According to r2SCAN ΔSCF on r2SCAN+rVV10 geometries, a surface Hf atom (bonded to 6 O, and to O of the adsorbate; 1.8 Å below the adsorbate-free surface's top heavy atom; one of 2 alike) beside the adsorbed product of the step O-H* + SiPh(OMe)3 → O-SiPh(OMe)2* + MeOH on HfO2(-111) (monoclinic, hydroxylated, 2.3 terminal OH nm⁻² + 2.3 bridging OH nm⁻²) (coverage 0.76 per nm²) (remark: its lab check passed, but had no case like this; the product may have lower forms; less sure for a transition metal in a compound) has a Hf 4f7/2 relative binding energy (substrate line set to zero) of 0.05 eV, a Hf 4f7/2 initial-state shift vs. the substrate line of -0.01 eV and a Hf 4f7/2 final-state shift vs. the substrate line of 0.06 eV. At the HSE06 ΔSCF on r2SCAN+rVV10 geometries level, a Hf atom (in C8H13HfO; bonded to O and 6 C, and to O of the surface) of the adsorbed product of the step O-H* + Hf(MeCp)2Me(OMe) → O-Hf(MeCp)Me(OMe)* + MeCpH on α-cristobalite SiO2(101) with 4.9 single silanols per nm² (coverage 0.61 per nm²) (remark: not checked against measurements; the product may have lower forms; less sure for a transition metal in a compound) shows a core-level Hf 4f7/2 binding-energy shift (relative to Hf bonded to O and 11 C in gaseous Hf(MeCp)2Me(OMe)) of 0.78 eV.